Relaxed structures from a DFT study of CH3OH adsorbed on Mo(110) precovered with 5.3 I per nm²

They can include metastable forms and reference structures, such as a clean host or a free molecule. Learned potentials proposed many of the starting structures, and made any amorphous part.

A slab (CH4I6Mo64O), relaxed in rev-vdW-DF2 with the first 32 atoms held:
76
Lattice="10.9074 0 0 -3.6358 10.2836 0 0 0 27.5" pbc="T T F"
Mo 0 0 6
Mo 2.727 0 6
Mo 5.454 0 6
Mo 8.181 0 6
Mo -0.909 2.571 6
Mo 1.818 2.571 6
Mo 4.545 2.571 6
Mo 7.272 2.571 6
Mo -1.818 5.142 6
Mo 0.909 5.142 6
Mo 3.636 5.142 6
Mo 6.363 5.142 6
Mo -2.727 7.713 6
Mo 0 7.713 6
Mo 2.727 7.713 6
Mo 5.454 7.713 6
Mo 0.909 1.285 8.226
Mo 3.636 1.285 8.226
Mo 6.363 1.285 8.226
Mo 9.089 1.285 8.226
Mo 0 3.856 8.226
Mo 2.727 3.856 8.226
Mo 5.454 3.856 8.226
Mo 8.181 3.856 8.226
Mo -0.909 6.427 8.226
Mo 1.818 6.427 8.226
Mo 4.545 6.427 8.226
Mo 7.272 6.427 8.226
Mo -1.818 8.998 8.226
Mo 0.909 8.998 8.226
Mo 3.636 8.998 8.226
Mo 6.363 8.998 8.226
Mo 7.273 2.583 10.445
Mo -1.815 5.134 10.438
Mo 2.727 7.725 10.435
Mo -0.909 10.271 10.438
Mo -0.001 0.004 10.453
Mo 5.457 0.003 10.477
Mo 8.183 0.002 10.473
Mo 1.826 2.582 10.46
Mo 4.54 2.571 10.468
Mo 9.976 2.571 10.455
Mo 0.912 5.14 10.468
Mo 3.625 5.131 10.456
Mo 6.384 5.142 10.456
Mo -0.001 7.711 10.484
Mo 5.454 7.709 10.458
Mo 8.179 7.708 10.477
Mo 5.461 3.814 12.544
Mo 0.929 1.246 12.614
Mo 3.584 1.303 12.59
Mo 9.016 1.32 12.581
Mo -0.034 3.904 12.554
Mo 1.874 6.406 12.584
Mo 7.356 6.372 12.59
Mo 4.522 6.465 12.613
Mo -1.843 9.044 12.598
Mo 3.651 8.957 12.6
Mo 6.362 1.234 12.673
Mo 2.727 3.854 12.737
Mo 8.176 3.854 12.724
Mo -0.911 6.474 12.687
Mo 0.909 8.997 12.692
Mo 6.361 8.996 12.708
I 4.278 2.78 14.939
O 7.948 3.646 14.945
I 1.178 4.945 14.922
I 10.357 0.672 14.971
I 6.01 7.045 14.955
I -0.866 8.213 15.04
H 7.746 2.696 15.09
I 2.738 9.835 15.057
H 8.811 5.265 15.849
C 8.553 4.234 16.116
H 9.461 3.679 16.395
H 7.825 4.229 16.94

A slab (CH4I6Mo64O), relaxed in rev-vdW-DF2 with the first 32 atoms held:
76
Lattice="10.9074 0 0 -3.6358 10.2836 0 0 0 27.5" pbc="T T F"
Mo 0 0 6
Mo 2.727 0 6
Mo 5.454 0 6
Mo 8.181 0 6
Mo -0.909 2.571 6
Mo 1.818 2.571 6
Mo 4.545 2.571 6
Mo 7.272 2.571 6
Mo -1.818 5.142 6
Mo 0.909 5.142 6
Mo 3.636 5.142 6
Mo 6.363 5.142 6
Mo -2.727 7.713 6
Mo 0 7.713 6
Mo 2.727 7.713 6
Mo 5.454 7.713 6
Mo 0.909 1.285 8.226
Mo 3.636 1.285 8.226
Mo 6.363 1.285 8.226
Mo 9.089 1.285 8.226
Mo 0 3.856 8.226
Mo 2.727 3.856 8.226
Mo 5.454 3.856 8.226
Mo 8.181 3.856 8.226
Mo -0.909 6.427 8.226
Mo 1.818 6.427 8.226
Mo 4.545 6.427 8.226
Mo 7.272 6.427 8.226
Mo -1.818 8.998 8.226
Mo 0.909 8.998 8.226
Mo 3.636 8.998 8.226
Mo 6.363 8.998 8.226
Mo 2.719 0.006 10.419
Mo 8.191 0.01 10.435
Mo 1.823 2.569 10.449
Mo 2.727 7.721 10.446
Mo 5.456 7.7 10.446
Mo 5.451 0.005 10.467
Mo 4.539 2.563 10.456
Mo 7.263 2.585 10.485
Mo 9.979 2.572 10.461
Mo 0.902 5.141 10.465
Mo 3.634 5.141 10.48
Mo 6.374 5.137 10.496
Mo 9.085 5.137 10.454
Mo -2.713 7.713 10.459
Mo 0.006 7.709 10.484
Mo -3.622 10.278 10.464
Mo 0.95 1.227 12.6
Mo 3.591 1.306 12.634
Mo 6.42 1.253 12.608
Mo 9.037 1.301 12.609
Mo 2.762 3.825 12.6
Mo -0.033 3.904 12.596
Mo -0.917 6.425 12.646
Mo 7.293 6.409 12.639
Mo 4.506 6.455 12.588
Mo 0.855 9.034 12.57
Mo 3.654 8.989 12.611
Mo 6.357 9.004 12.585
Mo 5.43 3.846 12.709
Mo 8.245 3.826 12.726
Mo 1.816 6.423 12.727
Mo -1.819 8.975 12.653
I 10.321 0.379 14.939
I 2.266 8.31 14.929
I 5.018 1.892 14.989
H 7.817 2.543 15.028
O 8.157 3.463 14.954
I 1.444 4.5 14.962
I 5.704 5.763 14.975
I -1.598 7.616 15.123
H 9.176 4.885 16.014
C 8.82 3.862 16.169
H 9.671 3.196 16.375
H 8.1 3.836 17.001

A slab (CH4I6Mo64O), relaxed in rev-vdW-DF2 with the first 32 atoms held:
76
Lattice="10.9074 0 0 -3.6358 10.2836 0 0 0 27.5" pbc="T T F"
Mo 0 0 6
Mo 2.727 0 6
Mo 5.454 0 6
Mo 8.181 0 6
Mo -0.909 2.571 6
Mo 1.818 2.571 6
Mo 4.545 2.571 6
Mo 7.272 2.571 6
Mo -1.818 5.142 6
Mo 0.909 5.142 6
Mo 3.636 5.142 6
Mo 6.363 5.142 6
Mo -2.727 7.713 6
Mo 0 7.713 6
Mo 2.727 7.713 6
Mo 5.454 7.713 6
Mo 0.909 1.285 8.226
Mo 3.636 1.285 8.226
Mo 6.363 1.285 8.226
Mo 9.089 1.285 8.226
Mo 0 3.856 8.226
Mo 2.727 3.856 8.226
Mo 5.454 3.856 8.226
Mo 8.181 3.856 8.226
Mo -0.909 6.427 8.226
Mo 1.818 6.427 8.226
Mo 4.545 6.427 8.226
Mo 7.272 6.427 8.226
Mo -1.818 8.998 8.226
Mo 0.909 8.998 8.226
Mo 3.636 8.998 8.226
Mo 6.363 8.998 8.226
Mo 0.014 0.009 10.438
Mo 6.351 5.148 10.414
Mo 4.541 10.268 10.44
Mo -0.906 2.567 10.457
Mo 1.812 2.584 10.463
Mo 4.538 2.571 10.463
Mo 7.267 2.569 10.47
Mo -1.815 5.138 10.479
Mo 0.91 5.149 10.463
Mo 3.636 5.136 10.454
Mo 0.007 7.722 10.458
Mo 2.722 7.731 10.465
Mo 5.465 7.705 10.469
Mo 8.182 7.704 10.469
Mo -0.908 10.269 10.479
Mo 1.817 10.279 10.466
Mo 6.418 1.24 12.622
Mo 0.918 1.28 12.62
Mo 3.659 1.321 12.606
Mo 9.104 1.266 12.607
Mo 2.748 3.843 12.607
Mo 5.42 3.886 12.636
Mo 8.111 3.898 12.573
Mo -0.9 6.434 12.623
Mo 1.759 6.442 12.61
Mo 4.623 6.393 12.599
Mo -1.838 9.005 12.641
Mo 3.577 9.039 12.636
Mo 6.351 9.007 12.584
Mo -0.003 3.843 12.711
Mo 7.297 6.422 12.672
Mo 0.962 8.948 12.733
I 9.215 2.828 14.922
I 4.959 8.099 14.912
O 0.679 8.984 14.948
I 5.156 2.26 14.952
I 1.673 4.874 14.978
I -2.165 6.693 15.11
I 1.391 0.316 15.192
H -0.1 9.553 15.173
H 2.017 7.862 16.03
C 1.535 8.844 16.098
H 2.3 9.635 16.111
H 0.918 8.894 17.007

A slab (CH4I6Mo64O), relaxed in rev-vdW-DF2 with the first 32 atoms held:
76
Lattice="10.9074 0 0 -3.6358 10.2836 0 0 0 27.5" pbc="T T F"
Mo 0 0 6
Mo 2.727 0 6
Mo 5.454 0 6
Mo 8.181 0 6
Mo -0.909 2.571 6
Mo 1.818 2.571 6
Mo 4.545 2.571 6
Mo 7.272 2.571 6
Mo -1.818 5.142 6
Mo 0.909 5.142 6
Mo 3.636 5.142 6
Mo 6.363 5.142 6
Mo -2.727 7.713 6
Mo 0 7.713 6
Mo 2.727 7.713 6
Mo 5.454 7.713 6
Mo 0.909 1.285 8.226
Mo 3.636 1.285 8.226
Mo 6.363 1.285 8.226
Mo 9.089 1.285 8.226
Mo 0 3.856 8.226
Mo 2.727 3.856 8.226
Mo 5.454 3.856 8.226
Mo 8.181 3.856 8.226
Mo -0.909 6.427 8.226
Mo 1.818 6.427 8.226
Mo 4.545 6.427 8.226
Mo 7.272 6.427 8.226
Mo -1.818 8.998 8.226
Mo 0.909 8.998 8.226
Mo 3.636 8.998 8.226
Mo 6.363 8.998 8.226
Mo 5.463 0.003 10.448
Mo 7.275 2.557 10.439
Mo 6.367 5.157 10.45
Mo 2.718 7.708 10.444
Mo 5.465 7.721 10.449
Mo 8.182 0.002 10.473
Mo -0.905 2.578 10.463
Mo 1.81 2.561 10.455
Mo 4.543 2.571 10.465
Mo -1.806 5.136 10.48
Mo 3.634 5.141 10.47
Mo 0.903 5.154 10.466
Mo -2.716 7.705 10.486
Mo 0.006 7.714 10.473
Mo -0.925 10.276 10.454
Mo 7.27 10.273 10.462
Mo 3.621 1.346 12.6
Mo 6.39 1.263 12.642
Mo 9.031 1.313 12.619
Mo 5.468 3.819 12.591
Mo 8.208 3.816 12.613
Mo 2.72 3.909 12.615
Mo 4.582 6.373 12.622
Mo 1.771 6.458 12.648
Mo 7.163 6.468 12.65
Mo 0.972 8.972 12.612
Mo 3.586 9.018 12.607
Mo 0.994 1.268 12.657
Mo -0.009 3.844 12.658
Mo -0.854 6.366 12.71
Mo 6.439 8.94 12.664
Mo -1.893 9.08 12.653
I 5.075 2.152 14.942
I 5.029 9.808 14.93
I 8.293 5.363 14.95
I 3.125 5.692 14.97
I -0.441 8.466 14.976
I 0.53 2.529 15.127
H 8.685 2.377 16.2
O 8.067 2.441 16.953
H 9.278 3.837 17.966
C 8.814 2.843 18.1
H 9.604 2.116 18.356
H 8.105 2.899 18.936

A slab (I6Mo64), relaxed in rev-vdW-DF2 with the first 32 atoms held:
70
Lattice="10.9074 0 0 -3.6358 10.2836 0 0 0 27.5" pbc="T T F"
Mo 0 0 6
Mo 2.727 0 6
Mo 5.454 0 6
Mo 8.181 0 6
Mo -0.909 2.571 6
Mo 1.818 2.571 6
Mo 4.545 2.571 6
Mo 7.272 2.571 6
Mo -1.818 5.142 6
Mo 0.909 5.142 6
Mo 3.636 5.142 6
Mo 6.363 5.142 6
Mo -2.727 7.713 6
Mo 0 7.713 6
Mo 2.727 7.713 6
Mo 5.454 7.713 6
Mo 0.909 1.285 8.226
Mo 3.636 1.285 8.226
Mo 6.363 1.285 8.226
Mo 9.089 1.285 8.226
Mo 0 3.856 8.226
Mo 2.727 3.856 8.226
Mo 5.454 3.856 8.226
Mo 8.181 3.856 8.226
Mo -0.909 6.427 8.226
Mo 1.818 6.427 8.226
Mo 4.545 6.427 8.226
Mo 7.272 6.427 8.226
Mo -1.818 8.998 8.226
Mo 0.909 8.998 8.226
Mo 3.636 8.998 8.226
Mo 6.363 8.998 8.226
Mo 7.273 2.585 10.44
Mo 9.992 2.556 10.443
Mo 9.088 5.128 10.44
Mo 6.369 5.156 10.443
Mo 2.724 7.728 10.438
Mo -0.906 10.269 10.438
Mo 0 0.003 10.457
Mo 5.458 0.006 10.485
Mo 8.184 0.005 10.479
Mo 1.83 2.581 10.46
Mo 4.544 2.575 10.469
Mo 0.909 5.138 10.468
Mo 3.623 5.132 10.46
Mo -0.005 7.707 10.485
Mo 5.454 7.71 10.458
Mo 8.177 7.707 10.479
Mo 0.934 1.245 12.614
Mo 3.583 1.306 12.588
Mo 9.008 1.353 12.604
Mo 5.486 3.83 12.559
Mo -0.033 3.882 12.558
Mo 8.18 3.856 12.613
Mo 1.87 6.407 12.587
Mo 7.354 6.358 12.604
Mo 4.519 6.468 12.614
Mo -1.837 9.04 12.595
Mo 3.654 8.957 12.595
Mo 6.38 1.257 12.704
Mo 2.726 3.856 12.738
Mo -0.926 6.455 12.706
Mo 0.909 8.998 12.712
Mo 6.362 8.998 12.718
I 10.352 0.658 14.947
I 4.311 2.781 14.92
I 1.139 4.934 14.918
I 6.008 7.052 14.947
I -0.877 8.199 15.031
I 2.694 9.8 15.03
